{"formula": "K2TlVSe4", "sg": "#121", "xc": "AM05", "CBM effective mass [m_e]": 1.18}
{"formula": "BaCa2I6", "sg": "#166", "xc": "r²SCAN", "CBM effective mass [m_e]": 0.90}